DFT results

compound & symmetry & system & functional & density of states within about 0.4 eV of the Fermi energy [states/eV per atom] \\
\hline
AlY4S3 & Cmmm, no. 65 & O atom occupying a S lattice site (site 2 of 2), substitution level 1/12 & HSE06 & 0.301 \\
CoRuTi2Si2 & Pmn2_1, no. 31 & - & LDA & 0.721 \\
Rh2Ti2Y & I4/mmm, no. 139 & neutral Y vacancy, periodic cell with 25 atoms & optB88-vdW & 0.905 \\
Ga4AuSr2Ge3 & P-4m2, no. 115 & - & optB88-vdW & 0.313 \\